Q: What does PBEsol give for cubic ordered Ti<sub>0.5</sub>Zr<sub>0.5</sub>Al<sub>2</sub> (F-43m)?
A: The reflectivity R(λ = 589 nm) is 57.55 %, the optical constant n at 589 nm is 3.983, the extinction coefficient at 589 nm is 3.563, the optical constant n at 193 nm is 0.968 and the extinction coefficient at 193 nm is 2.955.

Task: estimate the PBEsol result for Pb3S4 (Pbam).
Answer: reflectivity R(λ = 589 nm) 33.64 %, optical constant n at 589 nm 3.370, extinction coefficient at 589 nm 1.102, optical constant n at 193 nm 1.169 and extinction coefficient at 193 nm 2.018